{"formula": "Mn₃Al₅", "sg": "Cmmm", "xc": "DFT-r2SCAN", "states at the Fermi level per eV per atom of its element (Mn 3d)": 0.57, "states at the Fermi level per eV per atom of its element (Al 3p)": 0.14}